Calculations on S$_{5}$TaTe$_{3}$W$_{3}$ in Pm with HSE06+D3(BJ) (remark: doubtful: it includes the strain energy of another functional's geometry) yield an E$_{f}$ of -0.69 eV atom⁻¹.
Calculations on Al$_{5}$IrTi$_{4}$ in P4/mmm with MS1 (remark: doubtful: it includes the strain energy of another functional's geometry) yield an E$_{f}$ of -0.54 eV atom⁻¹.
Calculations on CrMn$_{8}$Ti$_{6}$V in I4/mmm with PET-OMat-S (machine-learned potential) yield an E$_{f}$ of -0.27 eV atom⁻¹.
With LDA, we obtain for Ga$_{2}$Ge$_{2}$S$_{5}$ in P$\bar{3}$m1 an E$_{f}$ of -0.53 eV atom⁻¹.
Calculations on SrZnS2O8 in P-3 with MACE-MPA-0 (machine-learned potential) yield an E$_{f}$ of -1.96 eV atom⁻¹.
Measurements on BaSi2 (Pnma) find a formation enthalpy of -36.6 kcal/mol (298 K). Calculations on BaSi2 in P4332 with WC (remark: doubtful: it includes the strain energy of another functional's geometry) yield an E$_{f}$ of -0.42 eV atom⁻¹.
With PBEsol, we obtain for Cu₂SiSrTe₄ in I222, no. 23 an E$_{f}$ of -0.39 eV atom⁻¹.
Calculations on Fe4PtNi3 in C2/m with r²SCAN (remark: doubtful: it includes the strain energy of another functional's geometry) yield an E$_{f}$ of -0.15 eV atom⁻¹.
With r²SCAN, we obtain for Sn3Ge5Te8 in Cm (remark: doubtful: it includes the strain energy of another functional's geometry) an E$_{f}$ of -0.09 eV atom⁻¹.
Calculations on LuZn2 in P6/mmm with PBEsol yield an E$_{f}$ of -0.37 eV atom⁻¹.
With r2SCAN+rVV10, we obtain for NiSeO4 in Cmcm (remark: not the ground state) an E$_{f}$ of -0.93 eV atom⁻¹.
With rVV10, we obtain for C6H22N2O6P2 in P21/c an E$_{f}$ of -0.67 eV atom⁻¹.
Calculations on MgPo in F-43m with HSE06 yield an E$_{f}$ of -0.79 eV atom⁻¹.
With PBEsol, we obtain for Cu$_{2}$GeO$_{4}$Sr in P3$_{2}$21 an E$_{f}$ of -1.58 eV atom⁻¹.
Calculations on GeK$_{2}$PbSnTe$_{4}$ in Cm with LDA (remark: doubtful: it includes the strain energy of another functional's geometry) yield an E$_{f}$ of -0.54 eV atom⁻¹.
With r2SCAN+rVV10, we obtain for Ag$_{5}$Pt$_{3}$ in Cmmm (remark: doubtful: it includes the strain energy of another functional's geometry) an E$_{f}$ of 0.00 eV atom⁻¹.
With AM05, we obtain for NbO$_{8}$SbSc$_{2}$ in Cmmm (remark: doubtful: it includes the strain energy of another functional's geometry) an E$_{f}$ of -2.61 eV atom⁻¹.
With LDA, we obtain for AlB$_{4}$Mn$_{3}$ in Pmmm an E$_{f}$ of -0.42 eV atom⁻¹.
Calculations on Mg$_{3}$N$_{4}$SnSr in Cm with PET-OMat-S (machine-learned potential) yield an E$_{f}$ of -0.62 eV atom⁻¹.
Calculations on BaCaHf$_{2}$O$_{12}$Sr$_{2}$Ti$_{2}$ in R3m with PBEsol yield an E$_{f}$ of -3.35 eV atom⁻¹.
Calculations on Mg2Pb3SnS6 in P3m1 with r²SCAN (remark: doubtful: it includes the strain energy of another functional's geometry) yield an E$_{f}$ of -0.91 eV atom⁻¹.
With PET-OMat-S (machine-learned potential), we obtain for CoNbPtRu in Pmmm an E$_{f}$ of -0.35 eV atom⁻¹.
Calculations on AgAuBr$_{4}$ in C2/m with SOGGA11 (remark: doubtful: it includes the strain energy of another functional's geometry) yield an E$_{f}$ of -0.05 eV atom⁻¹.
Calculations on GeMo$_{2}$ in P$\bar{3}$1m with LAK (remark: doubtful: it includes the strain energy of another functional's geometry) yield an E$_{f}$ of 0.41 eV atom⁻¹.
Calculations on Al$_{3}$Mo$_{4}$W in I4/mcm with PET-MAD-S 1.6 (machine-learned potential) yield an E$_{f}$ of -0.14 eV atom⁻¹.
Calculations on Cu$_{3}$Ni$_{5}$Sn$_{4}$Zr$_{4}$ in P$\bar{4}$3m with optB88-vdW (remark: doubtful: it includes the strain energy of another functional's geometry) yield an E$_{f}$ of -0.41 eV atom⁻¹.
Calculations on BaWSe3 in Pm-3m with r²SCAN yield an E$_{f}$ of -0.90 eV atom⁻¹.
Calculations on Nb3MoN2 in P3m1 with HSE06 yield an E$_{f}$ of -0.69 eV atom⁻¹.
With SCAN+rVV10, we obtain for C$_{4}$Cr$_{3}$Nb in Pm$\bar{3}$m (remark: doubtful) an E$_{f}$ of -0.01 eV atom⁻¹.
With r²SCAN, we obtain for Li$_{2}$MgS$_{4}$Si in I$\bar{4}$2m an E$_{f}$ of -1.35 eV atom⁻¹.
Calculations on Cd$_{3}$S$_{2}$Se in R3m with PET-OMat-S (machine-learned potential) yield an E$_{f}$ of -0.63 eV atom⁻¹.
With PBEsol, we obtain for AsIn$_{4}$NSb$_{2}$ in P3m1 an E$_{f}$ of 0.15 eV atom⁻¹.